[ωB97X-D3(BJ)] activated complex through which SiCl₄ and SiH₂I₂ exchange ligands in the gas phase to form SiCl₃I and SiH₂ClI, S = 0 pathway: distance between the Si and Cl atoms of the bond being broken = 2.58 angstrom, breaking-bond Si-Cl MBO = 0.46, distance between the Si and I atoms of the bond being broken = 2.54 angstrom, breaking-bond Si-I MBO = 0.82, incipient Si–I bond distance = 2.51 angstrom, forming-bond Si-I Mayer BO = 0.90
[ωB97X-D3(BJ)] transition state of the gas-phase reaction HfCpCl3 + Si(CH3)(OSiH3)3 → Hf(CH3)CpCl2 + SiCl(OSiH3)3, singlet path; second reactant: a molecular model of a methyl; surface modeled: a low-k organosilicate (remark: another of the model's groups binds in the highest saddle, which may lie too low): incipient Si–Cl bond distance = 2.07 angstrom, forming-bond Si-Cl Mayer BO = 1.04